Simulation summary

monoclinic CsSbS₂ in P2₁/c | HSE06+D3 | formation enthalpy: -0.9 eV atom⁻¹
TiRhSi in Pnma | r2SCAN | formation enthalpy: -1.0 eV atom⁻¹
orthorhombic InSbSe in Pnma | r2SCAN+rVV10 | formation enthalpy: -0.5 eV atom⁻¹
hexagonal Cd₁₂Au₇K₂ in P-6 | r2SCAN | formation enthalpy: -0.2 eV atom⁻¹